{"compound": "orthorhombic NiPt3Ge2", "space_group": "Pmc21", "method": "HSE06", "calculated band gap [eV]": 0.0}
{"compound": "monoclinic Hg2InAlCl4", "space_group": "Cm", "method": "r²SCAN", "unit-cell parameter a [Å]": 6.163, "b-axis length [Å]": 13.12, "cell length c [Å]": 6.342}
{"compound": "tetragonal FePt4Pd", "space_group": "P4/mmm", "method": "GGA-PBEsol", "second-order elastic constant C13 [GPa]": 201.2, "second-order elastic constant C33 [GPa]": 319.7, "second-order elastic constant C44 [GPa]": 91.90, "highest spin magnetic moment among all atomic sites [μ_B]": 2.949, "VRH Poisson's ratio": 0.355, "longitudinal wave velocity of the polycrystalline aggregate [km s⁻¹]": 4.452}
{"compound": "(100) tetragonal YTaAl surface", "space_group": "P4/nmm", "system": "8.1 Å film", "method": "GGA-PBEsol", "surface energy σ [J/m²]": 1.7}
{"compound": "cubic LiZrPdAl", "space_group": "F-43m", "system": "point defect Na_Li, 1 in 8", "method": "GGA-PBEsol", "energy of substitution [eV]": 1.6}
{"compound": "(10-10) hexagonal KSrSb surface", "space_group": "P63/mmc", "system": "20.0 Å film", "method": "HSE06", "electron work function [eV]": 3.7}
{"compound": "Ti2AlN", "space_group": "P63/mmc", "system": "Si substituting for Al, 1 in 8", "method": "GGA-PBEsol", "N(E) within ~0.4 eV of EF [states/eV per atom]": 0.433}
{"compound": "trigonal CaCu2S2", "space_group": "P-3m1", "method": "HSE06", "calculated band gap [eV]": 2.4}
{"compound": "orthorhombic Ba2PbSrO4", "space_group": "Cmmm", "method": "r²SCAN", "atomic volume [Å^3/atom]": 19}
{"compound": "(100) orthorhombic Mg8Pt2Bi3 surface", "space_group": "Cmmm", "system": "13.4 Å film", "method": "r²SCAN", "N(E) within ~0.2 eV of EF [states/eV per atom]": 0.293}
{"compound": "Sr3Al11", "space_group": "C2/m", "method": "HSE06", "N(E) within ~0.4 eV of EF [states/eV per atom]": 0.319}
{"compound": "cubic Mg6Sb2N", "space_group": "Fm-3m", "method": "LDA", "atomic volume [Å^3/atom]": 19}
{"compound": "trigonal InGaAl4As6", "space_group": "P3m1", "system": "neutral point defect Al_As (site 2 of 6), 48-atom cell, from the pure elements", "method": "mBEEF", "remark": "doubtful: it includes the strain energy of another functional's geometry", "E_form [eV]": 3.8}
{"compound": "trigonal Zr2SnMo3Se12", "space_group": "P312", "method": "rev-vdW-DF2", "remark": "doubtful: the cell and its end members may not have kept one structure", "formation energy referenced to the P-31c phases of ZrSn2Se6 and ZrMo2Se6 [meV/atom]": 51.21}
{"compound": "tetragonal La6SnBi", "space_group": "P4/mmm", "system": "neutral point defect V_La (next to 4 Bi and 8 La), 32-atom cell, from the pure elements", "method": "r²SCAN", "E_form [eV]": 0.8}
{"compound": "tetragonal dihafnium silicide", "space_group": "I4/mcm", "system": "point defect Be_Si, 1 in 8", "method": "GGA-PBEsol", "energy of substitution [eV]": 2.2}
{"compound": "orthorhombic CaZnIn", "space_group": "Pnma", "system": "point defect Ga_In, 1 in 8", "method": "r²SCAN+D3(BJ)", "N(E) within ~0.4 eV of EF [states/eV per atom]": 0.377}
{"compound": "tetragonal Ba2GeBi5", "space_group": "I4mm", "system": "neutral point defect V_Bi (5-fold site), 32-atom cell, from the pure elements", "method": "GAM", "remark": "doubtful: it includes the strain energy of another functional's geometry", "E_form [eV]": 0.9}
{"compound": "tetragonal HfZrPt12Ag2", "space_group": "I4/mmm", "method": "LDA", "remark": "doubtful: it includes the strain energy of another functional's geometry", "formation energy referenced to the Cmmm phases of HfPt6Ag and ZrPt6Ag [meV/atom]": -0.023}
{"compound": "SnSb3", "space_group": "R-3m", "system": "Pb substituting for Sb, 1 in 24", "method": "GGA-PBEsol", "N(E) within ~0.4 eV of EF [states/eV per atom]": 0.443}
{"compound": "MgRuPb2O6", "space_group": "C2/m", "method": "GGA-PBEsol", "N(E) within ~0.4 eV of EF [states/eV per atom]": 0.406, "spin polarization near the Fermi level [%]": 18.45, "highest spin magnetic moment among all atomic sites [μ_B]": 0.762}
{"compound": "hexagonal LaNiGe", "space_group": "P63/mmc", "method": "GGA-PBEsol", "ΔHf [eV/atom]": -0.7}
{"compound": "TiRh6Au2", "space_group": "Immm", "method": "r²SCAN", "N(E) within ~0.4 eV of EF [states/eV per atom]": 1.064}
{"compound": "rhombohedral InGa5AlAs7", "space_group": "R3m", "system": "neutral point defect V_As (site 5 of 7), 42-atom cell, from the pure elements", "method": "vdW-DF-cx", "remark": "doubtful: it includes the strain energy of another functional's geometry", "E_form [eV]": 1.4}